Calculations on tetragonal TaNb2Mn (I4/mmm) with r2SCAN yield an absorption of a small sphere in water (400 to 700 nm) of 11 μm²/μm³ and an absorption of a small sphere in water (700 to 1350 nm) of 3.9 μm²/μm³.